RbMnO4 (Pnma), (001) surface, 11.4 Å film | PBEsol | electron affinity: 5.30 eV
Al1 As1 S1 Si1, 2D sheet | PBEsol (remark: doubtful) | electron affinity: 4.01 eV
Ag1 Cd1 Ga1 Te3 (Cm), (010) slab, 4.4 Å thin film | PBEsol | electron affinity: 3.42 eV
Pd2Se3 (Cmcm), sheet, 1 layer | revTPSS | electron affinity: 4.26 eV
At2 Bi3 Li1 O4 (Amm2), (110) slab, 5.9 Å thin film | r2SCAN+D3(BJ) | electron affinity: 3.13 eV
ordered W$_{0.5}$Mo$_{0.5}$O$_{3}$ (Pm), 2D sheet, 2 layers thick | rev-vdW-DF2 (remark: doubtful) | electron affinity: 7.21 eV
ordered Ge$_{0.5}$Si$_{0.5}$O$_{2}$ (Cmmm), (010) slab, 12.3 Å thin film | HSE06 | electron affinity: 4.55 eV
BaCaAs2 (P-6m2), (11-20) surface, 9.4 Å film | HISS+SOC | electron affinity: 2.44 eV
Fr1 In1 O2 (I-42d), (110) slab, 20.2 Å thin film | r2SCAN+rVV10 | electron affinity: 2.97 eV
CdI$_{2}$ (cadmium diiodide), 2D sheet | r2SCAN | electron affinity: 3.76 eV
Ag1 B1 Se2 (I-42d), (110) slab, 6.0 Å thin film | vdW-DF-C09 | electron affinity: 3.74 eV
As1 Cu1 Se2, (100)-oriented slab, ~8 Å thick, indexed on the ordered crystal's axes | LDA | electron affinity: 4.77 eV
K1 Na2 P1 (Fm-3m), (110) slab, 7.6 Å thin film | HSE12s | electron affinity: 2.68 eV
V2Sn3S10 (C2/m), sheet, 2 layers | r2SCAN | electron affinity: 6.33 eV
Au1 Br6 Cs2 Mn1 (I4/mmm), (100) slab, 7.7 Å thin film | r2SCAN | electron affinity: 5.33 eV
SrAg2Te2 (P-3m1), (11-20) surface, 13.9 Å film | HSE06 | electron affinity: 2.92 eV